Calculated properties

Compound  Case  Method  Remark  Result
amorphous InZnO_x (In/Zn = 1/2)  O atom (neighbours Zn at 1.96 Å (which has 4 O), Zn at 1.99 Å (4 O), In at 2.17 Å (6 O), Zn at 2.21 Å (5 O)), quenched structure 1, no defects, broadening of 1 eV, energy axis shifted so the ZnO peak matches experiment  r2SCAN with half a core hole  such values missed their lab check; a learned potential made the glass  X-ray absorption onset E_onset at the O K edge (0.25 Mb criterion) 531.30 eV; spectral centroid Ec of the oxygen K-edge absorption in the range 528 to 548 eV 538.53 eV; 1st peak energy in O K-XANES (of 3 peaks) 535.4 eV; hν at the 2nd of 3 O K-edge absorption maxima 537.4 eV; O K-edge photoabsorption peak location (no. 3 of 3) 541.6 eV
amorphous Ga2O3  O atom (neighbours Ga at 1.79 Å (which has 4 O), Ga at 1.88 Å (5 O), Ga at 1.99 Å (5 O); 1.44 Å from the defect) at an O vacancy (charge +2; the missing O was bonded to 3 Ga; nearest metals Ga at 1.6 Å, Ga at 2.1 Å, Ga at 2.2 Å, Ga at 3.1 Å and Ga at 3.3 Å), 1 eV broadening, energy scale calibrated to ZnO's measured peak  r2SCAN with half a core hole  such values missed their lab check; a learned potential made the glass; includes a lasting rearrangement of the glass  X-ray absorption onset E_onset at the O K edge (0.25 Mb criterion) 533.26 eV; spectral centroid Ec of the oxygen K-edge absorption in the range 528 to 548 eV 539.34 eV; 1st peak energy in O K-XANES (of 4 peaks) 535.4 eV; hν at the 2nd of 4 O K-edge absorption maxima 537.9 eV; O K-edge photoabsorption peak location (no. 3 of 4) 541.3 eV; X-ray absorption peak energy Ep (O K edge, 4th of 4 peaks) 545.6 eV